Within r2SCAN+rVV10, the removal of one surface atom as H2S(g) on single-layer MoS$_2$ with 11.5 adsorbed H atoms per nm² (lateral cell area of 1.40 nm²) (remark: not checked against measurements; a rebuilt layer, which a real surface needn't reach; an upper bound) is found to have a ΔE$_{removal}$ at the most favorable site found, with any ligands drawn from the surface of -0.91 eV.
rhombohedral alumina (space group #167) (corundum-type, isotropic in-plane tensile strain in (0001), zero stress normal to the plane) was studied in r2SCAN meta-GGA, where its mean in-plane Cauchy stress at a biaxial strain of 12% equals 48.2 GPa and its mean in-plane Cauchy stress at a biaxial strain of 14% equals 52.1 GPa.
An In atom (bonded to 5 O; 2.78 Å from the defect) at interstitial H (charge +1; as a hydroxyl; nearest metals In at 2.5 Å, Zn at 2.7 Å, In at 2.8 Å, Ga at 2.9 Å and In at 3.1 Å) in a-InGaZnO (In:Ga:Zn = 2:1:2) was studied in r2SCAN meta-GGA (remark: not checked against measurements; a learned potential made the glass; without the cell's charged background, about 0.2 eV higher per unit of positive charge; with the core hole its sign may differ), where its initial-state chemical shift of the In 1s binding energy from its mean in the defect-free film equals 0.11 eV and its In 1s binding energy shift in the initial-state approximation, relative to the same atom without the defect equals 0.04 eV.
A Zn atom (bonded to 4 O; 2.54 Å from the defect) at interstitial H (charge -1; as a hydroxyl; nearest metals Zn at 2.4 Å, Zn at 2.5 Å, Zn at 2.6 Å, In at 3.1 Å and Ga at 3.3 Å) in reduced-density amorphous InGaZnO$_4$ (ρ = 5.24 g cm⁻³) was studied in LAK on r2SCAN geometries (remark: such values missed their lab check; a learned potential made the glass; metals trap two of the electrons, and in HSE06 such forms are almost never as stable as charge +1; includes a lasting rearrangement of the glass), where its ⁶⁷Zn quadrupolar coupling constant C_Q equals 30.6 MHz.
single Na atom on freestanding 1H-phase MoSe$_2$ monolayer with two Se vacancies on opposite faces at nearest sites was studied in r2SCAN+rVV10 (remark: this method missed its lab check), where its E$_{ads}$ at the most favorable site, referenced to the isolated atom, positive for binding equals 2.25 eV, its transition-state energy for penetration relative to the free atom equals 2.08 eV, its adsorption energy at the most stable site relative to bulk Na, negative if more stable than the bulk equals -1.12 eV, its relative energy of the pass-through transition state (zero: Na atom in its bulk) equals 3.21 eV, its most favorable site energy, adatom on the perfect sheet as reference equals -1.06 eV and its energy at the top of the pass-through path measured from the adatom state on the pristine monolayer equals 3.26 eV.
MoH(CO)/Mo(110) was studied in RPBE//rev-vdW-DF2 (remark: the same calculation in rev-vdW-DF2 missed its lab check), where its ΔE$_f$ [Mo(s), CH$_4$(g), H$_2$O(g), H$_2$(g) reference] equals 1.38 eV.
dissociative electron capture by Ni(OH) to form Ni + OH⁻ in the gas phase was studied in PBE0-D3(BJ)//ωB97X-D3(BJ) (remark: not checked against measurements; the double hybrid and the other functionals disagree), where its thermodynamic threshold (T = 0 K) equals 1.66 eV.
Within RPBE at r2SCAN's lattice, a defect pair of Ge substituting for Si and O substituting for N in beta-silicon nitride (charge -1, Cs symmetry, atom: the defect's O, with 2 Si as neighbours) is found to have a highest single-atom vibrational wavenumber with all other atoms frozen of 872 1/cm.